DFT results

Ta5Zr3N8 (Amm2, orthorhombic); HSE06; density of states N(E) averaged over approximately E_F ± 0.4 eV 0.268 states/eV per atom
PtKF3 (Pm-3m, cubic); AM05; volume 16.2 A^3/atom
Ti5Ni6Al (Immm); HSE06; heat of formation -0.39 eV per atom
PdS6Br2 (P-1, triclinic), +1% uniaxial strain along [001]; HSE06 (remark: doubtful: the pseudopotential, basis or grid may have caused an error); theoretical minimum direct band gap 1.968 eV
silver tetracyanoborate (AgBC4N4) (P-43m, cubic), +1.6% biaxial strain in the (001) plane; LDA; elastic strain energy 0.192 meV/atom; average in-plane stress (σ_xx + σ_yy)/2 (tensile > 0) 0.110 GPa
ordered MnAl0.5Ga0.5 (P4/mmm, tetragonal); PBEsol; heat of formation -0.15 eV per atom
TiZr2Se3Te3 (P3m1, trigonal); LDA (remark: doubtful: it includes the strain energy of another functional's geometry); heat of formation -1.05 eV per atom
Li2InNiF8 (Cmmm), at 6 GPa; PBEsol (remark: doubtful); effective mass of electrons 2.87 m_e
IrCaNaH6 (P4/nmm, tetragonal); PBEsol; volume 10.4 A^3/atom
ordered Hg0.8Zn0.2Te (R-3m, rhombohedral); r2SCAN; density of states N(E) averaged over approximately E_F ± 0.2 eV 0.514 states/eV per atom
C7H7ClO4 (P-1, triclinic), at 0.5 GPa; OFR2; theoretical minimum direct band gap 2.794 eV
AgNi4Se8 (F-43m, cubic); PBEsol+DMFT; largest paramagnetic-state d-shell local moment at long times 0.115 μ_B; largest instantaneous d-shell magnetic moment 1.098 μ_B; quasi-particle mass in units of the bare band mass 1.149